First-principles data

With optB86b-vdW+U, we obtain for Ba incorporated on the K sublattice (Ba_{K}) (12-fold site) in glaserite-type V2ScK3O8 (11.1% Ba doping) a cell spin magnetic moment of 0.999 μ_B and a largest atomic spin magnetic moment of 0.164 μ_B.

Calculations on Co incorporated on the Mg sublattice (Co_{Mg}) in rock salt magnesium monoxide (site fraction 1/27) with LDA+U yield a cell spin magnetic moment of 3.001 μ_B and a largest atomic spin magnetic moment of 2.641 μ_B.

With r²SCAN, we obtain for Hg substituting for Ga in Mg2GaPN4 in Pmn21 (1 in 4) a cell spin magnetic moment of 1 μ_B and a largest atomic spin magnetic moment of 0.313 μ_B.

With GGA-PBEsol, we obtain for Nb substituting for Zn (site 2 of 2) in 4H-ZnS in P63mc (1 in 16) a cell spin magnetic moment of 2.938 μ_B and a largest atomic spin magnetic moment of 1.486 μ_B.

Calculations on Au incorporated on the Si sublattice (Au_{Si}) in alpha-quartz silicon(IV) oxide in P3221 (16.7% Au doping) with GGA-PBEsol yield a cell spin magnetic moment of 1 μ_B and a largest atomic spin magnetic moment of 0.215 μ_B.

With r²SCAN, we obtain for Ir incorporated on the Ni sublattice (Ir_{Ni}) in NiCo3BaO8 in R-3m (site fraction 1/4) a cell spin magnetic moment of 5 μ_B and a largest atomic spin magnetic moment of 0.645 μ_B.

Calculations on Bi incorporated on the Mn sublattice (Bi_{Mn}) in WZn2MnO6 in R3 (site fraction 1/4) with GGA-PBEsol (remark: not the ground state; doubtful: the moment doesn't fit the electron count, so bands are partly filled on this k-mesh) yield a cell spin magnetic moment of 14.15 μ_B and a largest atomic spin magnetic moment of 4.038 μ_B.

Calculations on Sn incorporated on the In sublattice (Sn_{In}) (site 2 of 2) in CrIn2ScO6 in R3 (site fraction 1/8) with HLE16 yield a cell spin magnetic moment of 13 μ_B and a largest atomic spin magnetic moment of 3.306 μ_B.

With r2SCAN+rVV10, we obtain for Bi incorporated on the Ca sublattice (Bi_{Ca}) in MgCaAsO4F in C2/c (site fraction 1/4) a cell spin magnetic moment of 1 μ_B and a largest atomic spin magnetic moment of 0.270 μ_B.

With r²SCAN, we obtain for Au incorporated on the Fe sublattice (Au_{Fe}) in rhombohedral bismuth iron oxide in R3c (site fraction 1/8) a cell spin magnetic moment of 3 μ_B and a largest atomic spin magnetic moment of 3.883 μ_B.

Calculations on Cr incorporated on the Pb sublattice (Cr_{Pb}) in pyrite-type plumbic oxide (site fraction 1/8) with GGA-PBEsol (remark: doubtful: the moment doesn't fit the electron count, so bands are partly filled on this k-mesh) yield a cell spin magnetic moment of 1.531 μ_B and a largest atomic spin magnetic moment of 1.224 μ_B.

With GGA-PBEsol, we obtain for Ca incorporated on the K sublattice (Ca_{K}) in K2B2ZrO6 in R-3m (site fraction 1/8) (remark: doubtful) a cell spin magnetic moment of 0.111 μ_B and a largest atomic spin magnetic moment of 0.044 μ_B.